Simulation summary

Within DFT-PBEsol, Nb₄TeS₅ (Cm, #8) is found to have an average volume per atom of 18 Å³ per atom. Within AM05, PbSbO₂I (Cmcm, #63) is found to have an average volume per atom of 22 Å³ per atom. Within hybrid DFT (HSE06), Hg₂ZnS₃ (Cmc2₁, #36) is found to have an average volume per atom of 24 Å³ per atom. YPdGe₂ (P2₁/m, #11) was studied in DFT (r2SCAN), where its average volume per atom equals 19 Å³ per atom. Within DFT-PBEsol, Li₃Al₂GaO₆ (Cm, #8) is found to have an average volume per atom of 10 Å³ per atom. Within r2SCAN+SOC, Pd₃PtCu₄ (Im3̄m, #229) is found to have an average volume per atom of 13 Å³ per atom. Sc₂Si₃Ge₃ (C2/m, #12) was studied in hybrid DFT (HSE06), where its average volume per atom equals 17 Å³ per atom. BeCdSSe (P3m1, #156) was studied in PET-OMAD-S (machine-learned potential), where its average volume per atom equals 21 Å³ per atom. Within DFT (r2SCAN), Sr2GeNAs (P21/m) is found to have an average volume per atom of 24 Å³ per atom. Within SG4, Mo₆SbAs (Pm3̄, #200) is found to have an average volume per atom of 16 Å³ per atom. Fe3PtPd2 (Pmmm) was studied in PET-OMat-S (machine-learned potential), where its average volume per atom equals 13 Å³ per atom. Ba₃AsClBr₂ (P4/mmm, #123) was studied in DFT-PBEsol, where its average volume per atom equals 39 Å³ per atom.